Crystal & Space group & Case & experimental value & Functional & Remark & Result \\
\hline
rhombohedral AlBAs2 & R3m, No. 160 & in the unit cell of AlBP2 & - & DFT-LDA & - & nearest-neighbor distance averaged over all atoms 2.082 Å; first-shell ⟨d⟩ at the As site 2.120 Å \\
YNbN2Br2 & - & sheet & - & DFT (PBEsol) & - & calculated energy gap 0.9 eV \\
CuPb4Se4S4 & R3m & +1.2% biaxial strain in the (0001) plane & - & DFT (PBE) & - & lattice parameter a 8.114 Å; unit-cell parameter c 19.18 Å; density 6.090 g/cm³; nearest-neighbor distance averaged over all atoms 2.598 Å; minimum first-shell coordination distance d_min of Se 2.475 Å; longest Se–X distance (X = first-shell neighbor) 2.848 Å \\
monoclinic ordered In0.25Ga0.5Al0.25P & Cm, No. 8 & - & - & DFT (PBE) & - & mean atomic volume 22 A^3/atom \\
defect chalcopyrite ZnIn2Te4 & - & - & smallest direct gap = 1.87 eV (reflectivity) & hybrid DFT (HSE06) & - & calculated minimum direct band gap 1.640 eV \\
VTaNbC3 & P3m1 & - & - & WC & - & density of states within about 0.2 eV of the Fermi energy 0.417 states/eV per atom \\
orthorhombic PdNiAg2 & Pmmm, No. 47 & ↑↓↑↓ spin stacking of (100) planes & - & DFT (PBE) & - & total magnetic moment per atom 0.0 μ_B/atom \\
CrSBr & - & isolated sheet, +1.2% in-plane uniaxial strain perpendicular to the shortest lattice vector & - & DFT (r2SCAN) & - & lattice parameter a 3.529 Å; unit-cell parameter b 4.809 Å; nearest-neighbor distance averaged over all atoms 2.429 Å; out-of-plane distance between the outermost atoms 5.596 Å; minimum first-shell coordination distance d_min of Cr 2.388 Å; longest Cr–X distance (X = first-shell neighbor) 2.511 Å \\
rhombohedral NiCO3 & R-3c, No. 167 & +1% (0001) biaxial strain & - & mBJ & - & total magnetic moment per atom 0.0 μ_B/atom \\
GeZr2SiO8 & I-4 & - & - & SevenNet-0 (machine-learned potential) & - & formation enthalpy -2.8 eV atom⁻¹ \\
6H-SiC & P63mc & started as P63mc & - & PBE+D3(BJ) & doubtful: it includes the strain energy of another functional's geometry & energy relative to the P3m1 phase -0.12 meV atom⁻¹ \\
orthorhombic ordered Sn0.5Si0.5 & Pmma, No. 51 & -2% (010) biaxial strain & - & MACE-MPA-0 (machine-learned potential) & - & E(ε) − E(0) 5.384 meV atom⁻¹; direction-averaged in-plane stress σip (positive for tension) -1.646 GPa \\